First-principles data

Compound, Space group, Case, Functional, Remark, Result
gaseous HfCl3(OtBu), -, -, PBE0-D3(BJ), -, r(Hf-Cl) between the central atom and the ligand 2.328 Å; r(Hf-O) between the central atom and the ligand 1.855 Å; IAO atomic charge at the Hf centre 1.31 e; Bader partial charge on the Hf centre 2.49 e
CuAl₂, "I4/mcm, no. 140", "Rh in solid solution, rich limits from the elemental reference phases or the onset of spontaneous vacancy formation, neglecting secondary compound phases", r2SCAN meta-GGA, this method missed its lab check; this route is in doubt, "activation energy for Al-vacancy-mediated diffusion at equilibrium under Cu-rich conditions, referenced to the most stable site 2.63 eV; Q (V_Al mechanism, equilibrium, Al-rich, from the most stable site) 3.59 eV"
formation of NbBr₄ and SiH₃Br from NbBr₅ and SiH₃ via gas-phase abstraction, -, -, PBE0-D3(BJ)//ωB97X-D3(BJ), the same calculation in ωB97M-V missed its lab check on transition metals' reaction enthalpies, Δ_rH(298 K) -170.4 kJ mol⁻¹
polar orthorhombic (Pca21) ZrO2 with Ge on 6.25% of the cation sites, -, "(111) film at -1% biaxial strain, one quasi-random Zr30Ge2O64 cell", DFT (PBEsol), not checked against measurements, lattice parameter a 5.266 Å; lattice constant b 5.007 Å; c-axis lattice parameter 5.037 Å